1. P2Ru4Y (001) surface (P42/mnm), slab thickness = 3.7 Å: DFT-HSE06 calculated band gap 0.00 eV
2. Cd6SSe5 (10-10) surface (P31m), slab thickness = 12.8 Å: SevenNet-0+D3(BJ) (machine-learned potential) surface energy 0.42 J/m²
3. Ba2F6Ni, film with its surfaces parallel to the (0001) planes, ~9 Å thick, indexed on the ordered crystal's axes: TASK largest spin moment on one atom 1.755 μB
4. Ag5In3 (Cmmm), Au substituting for Ag (site 1 of 3), 1 in 20: r2SCAN+SOC density of states within about 0.4 eV of the Fermi level 0.304 states/eV per atom
5. AgCuO2 (010) surface (P21/c), slab thickness = 9.8 Å: rev-vdW-DF2 (remark: doubtful: it includes the strain energy of another functional's geometry) surface energy 1.31 J/m²
6. Ag3NaSSe3Zr (R3m): DFT-HSE06 volume 27.7 Å³ per atom
7. FeGa2Y8 (110) surface (C2/m), slab thickness = 14.3 Å: DFT-r2SCAN mean distance to the nearest neighbour 2.851 Å, distance between the film's outermost nuclei 13.91 Å, shortest distance between two atoms 2.600 Å
8. Au8Pt (001) surface (I4/mmm), slab thickness = 6.1 Å: DFT-r2SCAN mean distance to the nearest neighbour 2.842 Å, distance between the film's outermost nuclei 4.144 Å, shortest distance between two atoms 2.812 Å
9. CdLi2Tl (F-43m): r2SCAN+D4 density of states within about 0.2 eV of the Fermi level 0.243 states/eV per atom, mean Fermi velocity 11.45 10⁵ m/s
10. Ru (R-3m): DFT-PBEsol density of states within about 0.2 eV of the Fermi level 0.853 states/eV per atom, mean Fermi velocity 5.486 10⁵ m/s
11. Au2HgSSiTe3 (Cm): PBEsol+D3 (remark: doubtful: the gap is so narrow that the bands may be crossed or inverted) calculated band gap 0.12 eV
12. Cr3KO8 (P-1), neutral Cr vacancy (V_Cr) (6-fold site), calculated in a cell of 36 atoms: DFT-HSE06 calculated widest gap near the Fermi level 0.772 eV, calculated gap between filled and empty levels 0.570 eV, net spin moment of the cell 3 μB, largest spin moment on one atom 1.504 μB
13. LaPt4Si4Th (C2/m), neutral Si vacancy (V_Si) (site 2 of 2), relative to the pure elements, supercell of 30 atoms: DFT-PBEsol defect formation energy 2.39 eV
14. MnPt3Si4Sr2 (C222), Co atom occupying a Pt lattice site (Co_Pt) (4-fold site), 1 in every 9 substituted: DFT-PBEsol (remark: doubtful) substitution energy 1.38 eV
15. MnO4S (Cmcm): DFT (LDA) mean electron mass 1.81 electron masses
16. CuPd3Pt2 (P4/mmm): PET-MAD-S 1.6 (machine-learned potential) (remark: without LO-TO splitting) top optical phonon 226 cm⁻¹
17. CoNi3Si4Zr2 (P-4m2), neutral Ni vacancy (V_Ni) (4-fold site), calculated in a cell of 40 atoms: DFT-PBEsol density of states within about 0.4 eV of the Fermi level 0.488 states/eV per atom, spin polarisation near the Fermi level 0.18 %, net spin moment of the cell 0.133 μB, largest spin moment on one atom 0.025 μB
18. V8W (I4/mmm): DFT-PBEsol (remark: without LO-TO splitting) top optical phonon 268 cm⁻¹
19. Zn6S2Se3Te (P-4m2), neutral Zn vacancy (site 3 of 3), 24-atom cell: DFT-r2SCAN (remark: doubtful: the moment doesn't fit the electron count, so bands are partly filled on this k-mesh) net spin moment of the cell 0.685 μB, largest spin moment on one atom 0.270 μB
20. Hf5N4 (R-3m), C atom occupying a N lattice site (C_N) (site 2 of 2), 1 in every 16 substituted: DFT-PBEsol density of states within about 0.4 eV of the Fermi level 0.424 states/eV per atom
21. WAl (P4/nmm), (100) surface, 13.0 Å film: r2SCAN+SOC work function 4.22 eV
22. GaSe4Zr2 (P2/m): PET-OMat-S (machine-learned potential) volume 26.9 Å³ per atom
23. ordered Mg1.5Zn0.5SnO3 (Pm), neutral O vacancy (V_O) (next to 1 Mg and 3 Sn), relative to the pure elements, supercell of 24 atoms: HSE06+D3(BJ) (remark: doubtful: it includes the strain energy of another functional's geometry) defect formation energy 4.11 eV
24. ordered Ga0.875Al0.125Sb (Cm), Cd atom occupying a Ga lattice site (Cd_Ga) (site 5 of 7), 1 in every 21 substituted: DFT-PBEsol (remark: doubtful) substitution energy 0.53 eV
25. Hf2PdSi2 (Immm), As atom occupying a Si lattice site (As_Si), 1 in every 16 substituted: BEEF-vdW density of states within about 0.4 eV of the Fermi level 0.533 states/eV per atom
26. BiMg5Y6 (Immm), neutral Bi-on-Mg antisite defect (Bi_Mg) (site 1 of 3), calculated in a cell of 24 atoms: r2SCAN+SOC density of states within about 0.4 eV of the Fermi level 0.682 states/eV per atom
27. ordered Sn0.5Ge0.25Si0.25 (P63mc): r2SCAN+SOC density of states within about 0.4 eV of the Fermi level 0.190 states/eV per atom
28. ordered Cu2Zn0.5Cd0.5GeS2Te2 (P1): MACE-MPA-0 (machine-learned potential) bulk modulus 50 GPa
29. V3PtN (C2/m): r2SCAN+SOC density of states within about 0.2 eV of the Fermi level 0.807 states/eV per atom
30. CrMg6O8V (P4/mmm), neutral Mg vacancy (Vac_Mg) (site 1 of 3), calculated in a cell of 32 atoms: DFT-HSE06 density of states within about 0.4 eV of the Fermi level 0.069 states/eV per atom, spin polarisation near the Fermi level -12.14 %, net spin moment of the cell 0.719 μB, largest spin moment on one atom 2.815 μB
31. Ca2Cu4AlGe3 (P-4m2), neutral Cu vacancy (site 3 of 3), 30-atom cell, from the pure elements: DFT-PBEsol defect formation energy 0.98 eV
32. I2KTl (11-20) surface (R-3m), slab thickness = 12.3 Å: DFT-PBEsol electron affinity 2.41 eV